Bi2Ti4O11 (C2/c), (100)-oriented surface, terminated by a half-occupied layer of BiO over a half-occupied layer of O, a half-occupied layer of O, a half-occupied layer of BiO and Ti, from the bulk band edges / DFT-r2SCAN / electron affinity 3.84 eV
Ag2S2O7 (P-1), (100)-oriented surface, terminated by O over O, O and 2 Ag, from the bulk band edges / DFT-r2SCAN / electron affinity 3.97 eV
Eu3As2S8 (R-3c), (01-12)-oriented surface, terminated by 2 S over Eu, from the bulk band edges / DFT-HSE06 / electron affinity 3.45 eV
MgGa2SnAs4 (I-42m), (101)-oriented surface, terminated by Sn over As, from the bulk band edges / DFT-HSE06 / electron affinity 4.11 eV
BaGe7P12 (R-3), (11-20)-oriented surface, terminated by P over P and BaGe, from the bulk band edges / DFT-r2SCAN / electron affinity 3.63 eV
Cd2Ge2AsP3 (C2), (11-1)-oriented surface, terminated by P over CdGe, from the bulk band edges / DFT-HSE06 / electron affinity 4.04 eV
Ca6As3P (P21/c), (10-1)-oriented surface, terminated by 2 Ca over Ca, from the bulk band edges / DFT-HSE06 / electron affinity 1.94 eV
trirutile Fe2TeO6, (100)-oriented surface, terminated by 3 O over Fe2Te, from the bulk band edges / r2SCAN+U / electron affinity 6.04 eV
Ga3VO7 (R3m), (11-20) surface, ending in GaO over O, from the bulk band edges / DFT-HSE06 / electron affinity 4.11 eV
Ag2HgGeSeS3 (Cm), (110) surface, ending in half a plane of Hg over S, from the bulk band edges / DFT-HSE06 / electron affinity 4.86 eV
Cd2GeSiP4 (I-4), (101)-oriented surface, terminated by a half-occupied layer of P over Cd, from the bulk band edges / DFT-r2SCAN / electron affinity 3.36 eV
alpha-MnC2O4·2H2O, (20-1)-oriented surface, terminated by MnC2O4 over 2 H, from the bulk band edges / r2SCAN+U+rVV10 / electron affinity 3.05 eV
AgCoPtO4 (Imma), (110)-oriented surface, terminated by a half-occupied layer of Ag over O, from the bulk band edges / DFT-HSE06 / electron affinity 3.63 eV
Cu2CdSnTe3Se (Cm), (010)-oriented surface, terminated by Cu over 2 Te, from the bulk band edges / DFT-HSE06 / electron affinity 5.03 eV
Sr2SnO4 (P42/ncm), (001)-oriented surface, terminated by 2 O over 2 Sr, from the bulk band edges / DFT-r2SCAN / electron affinity 0.99 eV
SrTi2O5 (C2), (20-1)-oriented surface, terminated by a half-occupied layer of Sr over O, from the bulk band edges / DFT-HSE06 / electron affinity 2.28 eV
SrNi(SeO4)2 (R-3), (10-14) surface, ending in O over O and O, from the bulk band edges / r2SCAN+U / electron affinity 4.14 eV
AuPO4 (C2/c), (001)-oriented surface, terminated by a half-occupied layer of Au over O, from the bulk band edges / DFT-r2SCAN / electron affinity 4.76 eV
ZnRhF6 (R-3), (0001) surface, ending in Zn over 3 F, from the bulk band edges / DFT-HSE06 / electron affinity 8.78 eV
CaO2 (I4/mmm), (001)-oriented surface, terminated by O over Ca, from the bulk band edges / DFT-HSE06 / electron affinity 1.47 eV
AgPtTeO6 (C2/c), (110)-oriented surface, terminated by PtO (out of PtTeO2) over a half-occupied layer of O, a half-occupied layer of O, TeO (out of PtTeO2) and O, from the bulk band edges / DFT-r2SCAN / electron affinity 6.20 eV
Na(H3PO4)(H2PO4) (P21/c), (100)-oriented surface, terminated by Na over O, from the bulk band edges / DFT-HSE06 / electron affinity 1.03 eV
YAG (Y3Al5O12), (110)-oriented surface, terminated by a half-occupied layer of Al over O, from the bulk band edges / DFT-r2SCAN / electron affinity 2.02 eV
Sc2TiO5 (Cmc21), (100)-oriented surface, terminated by Sc2TiO5 over Sc2TiO5, from the bulk band edges / DFT-HSE06 / electron affinity 2.17 eV